DFT results

At the r2SCAN+rVV10 level, a gain peak (mostly the symmetric C-H stretch of CH3 bonded to N; the lower in wavenumber of 2 such) in the infrared difference spectrum (after less before, reacting groups only, field normal to the surface, 20 cm-1 line width) of the step O-H* + SiMe2(NMe2)2 → O-SiMe2(NMe2)* + HNMe2 on hydroxylated (1̄11)-oriented monoclinic HfO₂ surface with 2.3 × 10¹⁴ terminal and 2.3 × 10¹⁴ bridging OH per cm² (1.3 nm² surface cell) (remark: such values missed their lab check in r2SCAN+rVV10; the product may have lower forms) shows a harmonic wavenumber of 2984 cm-1.
At the r2SCAN+rVV10 level, cation-deficient wurtzite Al₀.₇₅Sc₀.₂₅N with 2.08% of cation sites vacant to compensate Hf on 6.25% of cation sites ((0001) thin film under +2% biaxial strain, one quasirandom Al₃₂Sc₁₂Hf₃N₄₈ supercell) shows a mean Born effective charge of Al (perpendicular to c) of 2.65 e, a mean Born effective charge of Al (along c) of 2.83 e, a mean Born effective charge of Sc (perpendicular to c) of 2.98 e, a mean Born effective charge of Sc (along c) of 3.46 e, a mean Born effective charge of Hf (perpendicular to c) of 3.63 e and a mean Born effective charge of Hf (along c) of 4.61 e.
According to rev-vdW-DF2, Mo(HBr)NBr₂ adsorbed on the Mo/N-terminated (001) surface of β-Mo₂N (remark: this method missed its lab check; a bond is so stretched that an adsorbate may be little more than its pieces; some starts fell apart, so it may be short-lived) has a formation energy (against Mo(s), HBr(g), NH3(g) and H2(g)) of -3.70 eV.
At the ωB97X-D3(BJ) level, gaseous HfCl4(PH3)⁻ (doublet, anion of: tetrachloro(phosphine)hafnium) shows a zero-point energy of 0.848 eV.
According to RPBE, Mo [Im-3m] (in shear on (123) along [-1-11], other stresses relaxed) (remark: not checked against measurements) has an engineering shear strain at the peak stress of 17.5 %.
According to HSE06 (partly with r2SCAN force constants) + T-matrix, Hᵢ in c-boron nitride (q = -1) (remark: not checked against measurements; the defect's scattering is probably a little low; a weak resonance can come from the cell's size) has a resonant phonon-scattering frequency of 10 THz.
At the LDA on r2SCAN geometries level, slip along [010] on the (001) plane of dinickel silicide (Ni₂Si) [Pnma, #62] (slip between adjacent atomic layers 0.61 Å apart, cell setting with b < a < c) (remark: not checked against measurements) shows a unstable stacking fault energy (relaxed only along the normal) of 1850 mJ/m².
According to r2SCAN + SOC + Boltzmann transport with a constant relaxation time, MoZrSi [Pnma, #62] (structure optimized with r2SCAN, axes chosen so that c > a > b) (remark: the same calculation in r2SCAN missed its lab check on Hall coefficients for a constant mean free path; a component's sign depends on the scattering that is assumed) has an ordinary weak-field Hall coefficient at 295 K (negative if electron-like) (field along a) of -0.513 ×10⁻¹⁰ m³/C, an ordinary weak-field Hall coefficient at 295 K (negative if electron-like) (field along b) of -7.13 ×10⁻¹⁰ m³/C, an ordinary weak-field Hall coefficient at 295 K (negative if electron-like) (field along c) of 0.895 ×10⁻¹⁰ m³/C and an ordinary weak-field Hall coefficient at 295 K (negative if electron-like) (averaged over directions) of -2.25 ×10⁻¹⁰ m³/C.
At the r2SCAN+rVV10 level, an unsupported (101̄0) slab of corundum-type α-Al₂O₃ (space group R3̄c) containing 12 cation layers (indices w.r.t. 4.8×4.8×13.0 Å cell, O swapped for 2 F on both sides, 2× per side per 62 Å²) (remark: not checked against measurements) shows a mean bond length of F bound to 2 cations (at the face with the lower vacuum level) of 1.85 Å, a mean Bader charge of F bound to 2 cations (at the face with the lower vacuum level) of -0.88 e, a mean bond length of O bound to 2 cations (at the face with the lower vacuum level) of 1.74 Å, a mean Bader charge of O bound to 2 cations (at the face with the lower vacuum level) of -1.62 e, a mean bond length of O bound to 3 cations (at the face with the lower vacuum level) of 1.83 Å and a mean Bader charge of O bound to 3 cations (at the face with the lower vacuum level) of -1.64 e.
At the DD-RSH-CAM level, F_C in boron carbide (B₄C) [Cm, #8] (at the 2a Wyckoff position with 4 B nearest neighbours, average distance 1.56 Å) (remark: a further charge may be stable) shows a highest stable charge of 1 e and a lowest stable charge of -1 e.
According to r2SCAN+rVV10, one CH4 molecule in SiO₂ (amorphous) (remark: not checked against measurements; a learned potential made the glass) has a solution energy at the lowest site (from the free gas, negative if bound, median over 5 cells) of -0.30 eV and a solution energy at the lowest site with zero-point energy (from the free gas, negative if bound, median over 5 cells) of -0.27 eV.
According to r²SCAN, an O atom (bonded to 1 In and 2 Ga; 2.72 Å from the defect) at an O vacancy (charge 0; the missing O was bonded to 2 In and 2 Ga; nearest metals Ga at 1.8 Å, In at 1.9 Å, Ga at 2.2 Å, In at 2.7 Å and Ga at 3.3 Å) in a-InGaO (In:Ga = 3:1) (remark: such values missed their lab check; a learned potential made the glass; it may ionize in a larger cell) has a quadrupole coupling C_Q of ¹⁷O of 4.79 MHz and a field-gradient asymmetry η of 0.24.
At the r2SCAN-D4//ωB97X-D3(BJ) level, the gas-phase ion-pair formation e⁻ + Hf(NEt2)3 → Hf(NEt2)2⁺ (rearranged) + NEt2⁻ + e⁻ (remark: not checked against measurements) shows a thermochemical threshold energy at 0 K of 8.24 eV.
According to LAK on r2SCAN geometries, an H atom (neighbours Zn at 1.67 Å (which has 4 O), Zn at 1.72 Å (3 O); nearest O at 2.33 and 2.37 Å) at interstitial H (charge 0; as H on metal; nearest metals Zn at 1.7 Å, Zn at 1.7 Å, Zn at 2.5 Å, Zn at 2.9 Å and Zn at 3.0 Å) in a-InZnO (In:Zn = 1:5) (remark: a learned potential made the glass; the structure isn't a minimum in HSE06; this form is never the stable one in HSE06) has an isotropic ¹H hyperfine coupling of 541 MHz, a principal ¹H hyperfine value (smallest in size) of 539 MHz, a principal ¹H hyperfine value (middle in size) of 541 MHz and a principal ¹H hyperfine value (largest in size) of 542 MHz.
At the r²SCAN level, a Zn atom (bonded to 4 O; 3.50 Å from the defect) at an O vacancy holding one H (charge -1; as H on metal; the missing O was bonded to 2 In and 1 Ga; nearest metals Ga at 2.0 Å, In at 2.6 Å, In at 2.9 Å, Ga at 2.9 Å and Zn at 3.3 Å) in underdense amorphous InGaZnO₄ of density 5.53 g/cm³ (remark: not checked against measurements; a learned potential made the glass; metals trap two of the electrons, and in HSE06 such forms are almost never as stable as charge +1; without the cell's charged background, about 0.2 eV higher per unit of positive charge; with the core hole its sign may differ) shows an initial-state Zn 1s binding-energy shift (relative to its element's mean in the defect-free film) of 0.35 eV and an initial-state Zn 1s binding-energy shift (relative to the same atom without the defect) of 0.23 eV.
At the r²SCAN level, Cl substituting for Ru at the Σ5 (310)[001] symmetric tilt grain boundary in RuAl with the CsCl structure (X_Ru substitutional at the GB, distance to GB plane 2.9 Å, one X atom per 0.84 nm²) (remark: not checked against measurements) shows a segregation energy from a substitutional site in bulk RuAl (negative if bound) of -0.13 eV.
At the r2SCAN+rVV10//rev-vdW-DF2 level, the Si-terminated PtSi(011) surface with adsorbed O atoms (lattice axes b < a < c) (supercell area of 1.58 nm²) (remark: not checked against measurements) shows a mean formation energy per adsorbate (0.6 per nm², against O2(g)) of -2.82 eV.
At the ωB97M-V/SMD//B3LYP-D4 with no outer waters level, [WF₇(OH)]2− in water (spin singlet, dodecahedral coordination) shows a HOMO energy of -11.093 eV, a LUMO energy (may be a diffuse state) of -0.336 eV, a continuum solvation energy of -830.6 kJ/mol and a dipole moment (about the center of mass) of 2.74 D.
At the ωB97X-D3(BJ) level, gaseous AlMe2(OAc)⁻ (doublet, anion of: (acetato)dimethylaluminium) (remark: the ion is at best metastable) shows a Al-C distance (center to ligand) of 1.992 Å, a Al-O distance (center to ligand) of 1.821 Å, a C-Al-C angle of 111 degrees, a smallest C-Al-O angle of 116 degrees, a largest C-Al-O angle of 117 degrees and a O-Al-O angle of 76 degrees.
According to PBEsol on rescaled r2SCAN geometries, a free-standing 0.27 nm thick (110) film of Rh [Fm-3m] (2 atomic layers) (remark: not checked against measurements) has an excess energy over the bulk crystal (0 K) of 1.490 eV/atom and an excess energy per nominal surface area (0 K) of 2.36 J/m².
At the LAK + Boltzmann transport with a constant relaxation time level, FeB-type titanium monoboride (r2SCAN-relaxed structure, b < c < a) (remark: the same calculation in r2SCAN missed its lab check on Hall coefficients for a constant mean free path; so anisotropic that a polycrystal's value can lie far from the mean) shows an ordinary weak-field Hall coefficient at 295 K (negative if electron-like) (field along a) of 0.439 ×10⁻¹⁰ m³/C, an ordinary weak-field Hall coefficient at 295 K (negative if electron-like) (field along b) of 2.26 ×10⁻¹⁰ m³/C, an ordinary weak-field Hall coefficient at 295 K (negative if electron-like) (field along c) of 0.672 ×10⁻¹⁰ m³/C and an ordinary weak-field Hall coefficient at 295 K (negative if electron-like) (averaged over directions) of 1.12 ×10⁻¹⁰ m³/C.
According to a collision-limit estimate on PBE0-D3(BJ), the gas-phase reaction BH2(OMe) → BH2 + OMe (remark: not checked against measurements) has a log10 of an upper bound on the high-pressure rate constant in s⁻¹ (200 °C) of -44.0, a log10 of an upper bound on the high-pressure rate constant in s⁻¹ (300 °C) of -33.1 and a log10 of an upper bound on the high-pressure rate constant in s⁻¹ (400 °C) of -25.4.
According to r²SCAN, Cu on Y's site in cubic Y2O3 [Ia-3] (in its lowest form at each charge) (remark: its two charges lie on unlike sites or axes; not checked against measurements) has a transition level above valence band (0/-1) of 1.33 eV, a pressure coefficient of the transition level's height above the valence band (0/-1) of 57 meV/GPa and a pressure coefficient of the transition level's depth below the conduction band (0/-1) of -30 meV/GPa.
At the one-shot HSE06 on r2SCAN+rVV10 orbitals and geometries level, a free-standing (001)-cut membrane of rutile-structured SnO₂ (P42/mnm) comprising 5 cationic layers (clean surface) (remark: not checked against measurements; the k-mesh can miss a band edge) shows an ionisation energy (mean of both faces) of 7.58 eV.